{"formula": "monoclinic HfMnFe6Al4", "sg": "#12", "xc": "r2SCAN", "remark": "doubtful: it relaxed to a cell whose proportions differ from the given one's by over 8%", "ΔEf [eV atom⁻¹]": -0.1}